Simulation summary

compound & symmetry & functional & volume [Å³ per atom] \\
\hline
Bi$_3$Sb$_2$S$_2$ & #166 & r²SCAN+rVV10 & 29.2 \\